Simulation summary

According to r2SCAN meta-GGA, ZnRe2N4 (Pnnm) has a formation enthalpy of -0.18 eV per atom. According to r²SCANh, Pb$_8$RhTi$_{15}$O$_{39}$F (Cm, #8) has a formation enthalpy of -2.73 eV per atom. Measurements on BaSrTiO4 (phase not stated) find a formation enthalpy of -2276.1 kJ/mol, or -3.37 eV/atom. At the r2SCAN meta-GGA level, BaSrTiO$_4$ (P4/nmm, #129) shows a formation enthalpy of -3.30 eV per atom. According to r2SCAN meta-GGA, WNi$_6$Sn (P2$_1$/m, #11) has a formation enthalpy of -0.07 eV per atom. According to r2SCAN meta-GGA, Sr$_2$Ir$_5$Ga$_2$ (R$\bar{3}$m, #166) has a formation enthalpy of -0.49 eV per atom. At the HSE06 hybrid DFT level, LuMgAlO4 (Pnma) shows a formation enthalpy of -3.12 eV per atom. According to r²SCAN+rVV10, K$_8$FeSb$_7$S$_{16}$ (P$\bar{1}$, #2) has a formation enthalpy of -0.87 eV per atom. At the r2SCAN meta-GGA level, Hf2Sb (Pnnm) shows a formation enthalpy of -0.52 eV per atom. According to r2SCAN meta-GGA, ScMgV$_2$Al$_3$ (P$\bar{6}$m2, #187) has a formation enthalpy of -0.18 eV per atom. According to r2SCAN meta-GGA, SrCaLaBiO$_6$ (Pc, #7) has a formation enthalpy of -2.65 eV per atom. At the r2SCAN meta-GGA level, Ca3Ta4O12F2 (R-3m) shows a formation enthalpy of -3.41 eV per atom. According to r2SCAN meta-GGA, ThRuTe (F$\bar{4}$3m, #216) has a formation enthalpy of -0.84 eV per atom. When MgAl2O4 (spinel, Fd-3m) is measured, the formation enthalpy is -2310.4 kJ/mol, or -3.4208 eV/atom (298 K). According to r2SCAN meta-GGA, MgAl$_2$O$_4$ (P2/c, #13) has a formation enthalpy of -3.23 eV per atom. According to r2SCAN meta-GGA, Ba2CaZrH2O4 (P4/mbm) has a formation enthalpy of -2.59 eV per atom. In the lab, CsH (Fm-3m) shows a formation enthalpy of -12 kcal/mol, or -0.26 eV/atom (298 K). At the r²SCAN+rVV10 level, CsH (Pm$\bar{3}$m, #221) shows a formation enthalpy of -0.30 eV per atom. According to r²SCAN+rVV10, CaPbS$_2$ (Fd$\bar{3}$m, #227) has a formation enthalpy of -1.55 eV per atom. According to r2SCAN meta-GGA, Y$_2$ScSi$_2$ (Immm, #71) has a formation enthalpy of -0.78 eV per atom. At the r2SCAN meta-GGA level, L12 LuAl$_3$ shows a formation enthalpy of -0.45 eV per atom. At the r²SCAN+rVV10 level, beta-HfNBr (R-3m) shows a formation enthalpy of -1.96 eV per atom. According to DFT (PBEsol), Mg$_3$Al$_2$Ge$_3$As$_8$ (I$\bar{4}$3m, #217) has a formation enthalpy of -0.24 eV per atom. According to r2SCAN meta-GGA, GdAgCd$_{10}$O$_8$S$_4$ (P1, #1) has a formation enthalpy of -1.17 eV per atom. According to r2SCAN meta-GGA, Sn$_5$Te$_6$ (P$\bar{1}$, #2) has a formation enthalpy of -0.21 eV per atom. At the r2SCAN meta-GGA level, KZr$_4$O$_3$ (R$\bar{3}$m, #166) shows a formation enthalpy of -2.07 eV per atom. At the r²SCAN+U+rVV10 level, MoB$_2$O$_6$ (Pbcm, #57) shows a formation enthalpy of -2.22 eV per atom.